A (11$\bar{2}$0)-oriented surface of Co1 Pt2 Rh1 [R$\bar{3}$m] (6.7 Å film) was studied in HSEsol (remark: doubtful), where its vacuum work function equals 4.8 eV.